Cu at the Σ9 (114)[1-10] symmetric tilt grain boundary in bcc W, one solute atom per 0.85 nm²
functional: r²SCAN
remark: only its sign was checked against measurements
Rice-Wang change in work of separation per solute atom, solute at its most stable site on either fracture surface (negative if embrittling): -1.06 eV
work of separation with solute minus that without, per area (solute at the most stable site of either fracture surface): -0.20 J/m^2